Simulation summary

r²SCAN molecular dynamics gives the recoil ejection of Al from the surface of (110) surface of aluminum, initially bare, with 1.1 oxygen atoms added per square nanometer (Al kicked along the outward surface normal with 5.551 eV, bonded by 6 Al-Al and 1 Al-O bonds, 0.43 Å beneath the topmost atom, 0.90 nm² supercell, T = 0 K, single trajectory) a kinetic energy of Al along the surface normal at t = 73.67 fs of 1.21 eV, a kinetic energy of Al along the surface normal at t = 91.44 fs of 0.91 eV and a kinetic energy of Al along the surface normal at t = 112.44 fs of 0.71 eV.